| Crystal | Symmetry | Functional | Remark | Formation energy referenced to the P3m1 phases of B<sub>2</sub>NP and B<sub>2</sub>NAs [meV/atom] |
|---|---|---|---|---|
| B<sub>6</sub>N<sub>3</sub>AsP<sub>2</sub> | No. 157 | PBEsol0 | doubtful: it includes the strain energy of another functional's geometry | -1.213 |